Calculated properties

* La<sub>5</sub>Ir<sub>2</sub>Zn<sub>5</sub> (100) in C2/m, d<sub>slab</sub> = 11.5 Å: HSE06 hybrid DFT calculated electronic band gap 0.00 eV
* YPd2Zn4 in P42/mnm: r2SCAN meta-GGA calculated electronic band gap 0.00 eV
* Ag<sub>5</sub>Al<sub>2</sub> in R-3m: MACE-MPA-0 (machine-learned potential) (remark: without LO-TO splitting) highest phonon wavenumber at q = 0 (without LO–TO splitting) 226 cm^-1
* Mn<sub>2</sub>AlSi (100) in I4/mmm, d<sub>slab</sub> = 5.6 Å: AM05 density of states N(E) averaged over approximately E<sub>F</sub> ± 0.2 eV 0.681 states/eV per atom, spin polarisation near the Fermi level -8.76 %, largest atomic spin magnetic moment 3.145 μB